Calculated properties

compound	space group	system	functional	remark	dissociation barrier of adsorbed H<sub>2</sub> (r2SCAN) [eV]	r2SCAN energy of H<sub>2</sub> fragments coadsorbed on neighboring sites [eV]	H<sub>2</sub> dissociation TS energy (r2SCAN) [eV]
GeN<sub>3</sub>Y<sub>4</sub>	P6<sub>3</sub>/mmc, hexagonal	(21-30) facet	r2SCAN	on (21−30), next to Ge and Y	0.04	-1.02	-0.18